Computed values

r2SCAN predicts that Mn$_{2}$CaN$_{2}$ (P$\bar{3}$m1) has a mass density of 4.68 g/cm^3, an energy relative to competing phases of 63 meV atom⁻¹ and a crystal binding energy relative to isolated atoms of 4.36 eV per atom. r²SCAN+rVV10 gives Pt$_{2}$PdTe$_{3}$ (P6$_{3}$/mmc) a mass density of 11.26 g/cm^3, an energy relative to competing phases of 138 meV atom⁻¹, a crystal binding energy relative to isolated atoms of 4.25 eV per atom and a D(E$_{F}$) of 0.59 per eV per atom. r2SCAN predicts that Fe2CoNi3 (Cmmm) has a mass density of 8.74 g/cm^3, an energy relative to competing phases of 54 meV atom⁻¹, a crystal binding energy relative to isolated atoms of 4.76 eV per atom and a D(E$_{F}$) of 0.49 per eV per atom. r2SCAN gives beryllium silicon nitride (Pmc2$_{1}$) a mass density of 3.26 g/cm^3, an energy relative to competing phases of -139 meV atom⁻¹ and a crystal binding energy relative to isolated atoms of 5.91 eV per atom. Experiment gives BeSiN2 (wurtzite, P63mc) a density of 3.24 g/cm³ (X-ray density). PBEsol gives Sc$_{3}$Lu$_{2}$Ge$_{3}$ (P6$_{3}$/mcm) a mass density of 7.01 g/cm^3, an energy relative to competing phases of 47 meV atom⁻¹ and a D(E$_{F}$) of 0.52 per eV per atom. r²SCAN+D4 predicts that Hf5N4 (P-3m1) has a mass density of 13.68 g/cm^3, an energy relative to competing phases of 21 meV atom⁻¹ and a D(E$_{F}$) of 0.32 per eV per atom. r²SCAN+rVV10 predicts that In$_{3}$S$_{4}$ (Fd$\bar{3}$m) has a mass density of 4.72 g/cm^3, a crystal binding energy relative to isolated atoms of 3.57 eV per atom and a D(E$_{F}$) of 0.311 per eV per atom. r2SCAN gives SnZnCdTe$_{4}$ (I$\bar{4}$) a mass density of 5.59 g/cm^3, an energy relative to competing phases of 10 meV atom⁻¹ and a crystal binding energy relative to isolated atoms of 2.51 eV per atom.